Simulation summary

junction between ZnSe and In0.3125Al0.6875As0.5P0.5, (110) orientation, at the in-plane lattice constant of GaAs | HSE06 + spin-orbit coupling | Ev(ZnSe) - Ev(In0.3125Al0.6875As0.5P0.5): -0.493 eV | calculated energy gap of ZnSe: 2.318 eV | calculated energy gap of In0.3125Al0.6875As0.5P0.5: 1.912 eV
junction between GaN and In0.0625Al0.8125Ga0.125N, (0001) orientation, at the in-plane lattice constant of GaN | HSE06 + spin-orbit coupling (remark: this method failed a lab check: barrier for holes) | Ev(GaN) - Ev(In0.0625Al0.8125Ga0.125N): 0.462 eV